First-principles data

Compound & Space group & Case & Functional & ρ$_{0λ}$ along c [10⁻¹⁶ Ω m²] \\
\hline
YIrCoSi$_2$ & I-4m2 & using the CaIrCoSi$_2$ cell parameters & DFT-PBEsol & 11.34 \\